DFT results

* ordered Mg₀.₅Zn₀.₅O (space group P6₃mc), P = 3 GPa: HSE06 computed electronic band gap 3.4 eV [experiment: Mg0.5Zn0.5O (alloy): band gap = 4.5 eV (film, metastable solid solution)]
* bismuth sulfide (space group C2/c): rVV10 average distance from the Bi site to its 3 nearest neighbors 2.833 Å
* Ba2Cd2Au4ZnAg (space group C222): vdW-DF-cx (remark: doubtful) ΔH_mix relative to BaCdAu₂Ag (I4̄m2) and BaCdAu₂Zn (I4̄m2) -11.43 meV atom⁻¹
* ZnNbPt₂ (space group P4/mmm): PET-OMAD-S (machine-learned potential) elastic stiffness constant C44 110.1 GPa, Hill-averaged Poisson ratio 0.321, longitudinal acoustic velocity (polycrystalline average) 4.484 km/s, shear sound speed (polycrystalline) 2.300 km/s, Debye temperature ΘD from the average sound velocity 311.5 K
* B11 TiAu: PET-OMAD-S (machine-learned potential) Voigt–Reuss–Hill shear modulus 68.87 GPa, aggregate Young's modulus Y (VRH) 179.1 GPa, elastic stiffness constant C11 195.7 GPa, elastic stiffness constant C12 140.4 GPa, elastic stiffness constant C13 113.5 GPa, elastic stiffness constant C33 219.9 GPa
* MgPt₅As (space group P4/mmm): PBEsol E_form -0.5 eV atom⁻¹
* BaSr₃Mg₂P₄ (space group Cm): PBEsol computed electronic band gap 1.1 eV
* Cd₃S₂Se (space group Imm2): PET-MAD-S 1.6 (machine-learned potential) (remark: without LO-TO splitting) highest optical phonon frequency at Γ 283 cm^-1
* BaAl₂GaSi (space group I4mm): PET-MAD-S 1.6 (machine-learned potential) bulk modulus B 55 GPa
* Ra₂BaSr₃Se₆ (space group Cm): HSE06 density 5.296 g/cm³, average nearest-neighbor distance 3.212 Å, length of lattice vector a 24.00 Å, b lattice parameter 4.604 Å, c 7.979 Å, β (conventional cell) 109.4 °
* Pt₄Al₇Sn (space group P4̄3m): r²SCAN computed electronic band gap 0.0 eV
* Ba₃As₂P₄N₈O₆ (space group P1̄): TM V/N 14 Å³/atom